[rev-vdW-DF2] tin zinc sulfide SnZnS2 in No. 187, under 1.5 GPa (remark: doubtful: the gap is so narrow that the bands may be crossed or inverted): calculated smallest direct gap = 0.396 eV
[r2SCAN] titanium niobium tantalum carbide TiNb2TaC4 in No. 10, uniaxially strained by +3.6% along [010], zero transverse strain (remark: without LO-TO splitting): maximum zone-center phonon frequency (no LO-TO splitting) = 697 1/cm